Computed values

crystal  symmetry  functional  bulk elastic modulus [GPa]
NiAsSe  P213, cubic  r²SCAN  109